Computed values

We ran GGA-PBEsol on GaCdZnLiSe4 (space group I-4, No. 82) (biaxial ε∥ = +0.75%, (110) plane) and found that its hole effective mass (harmonic mean over directions) is 0.339 m_e, its strain-induced change in total energy is 0.643 meV per atom and its mean in-plane stress σ∥ (positive = tensile) is 0.589 GPa.
When Ag4SiGeS6 (space group Cm, No. 8) (at a pressure of 4 GPa) is calculated with MS1, the hole effective mass (harmonic mean over directions) is 0.922 m_e.
We ran HSE on Cs2HAuCl6 (space group I4/mmm, No. 139) (remark: doubtful) and found that its hole effective mass (harmonic mean over directions) is 2.127 m_e.
We ran r²SCAN on Zn2Mg2HgSeTe4 (space group Cm, No. 8) and found that its hole effective mass (harmonic mean over directions) is 0.268 m_e.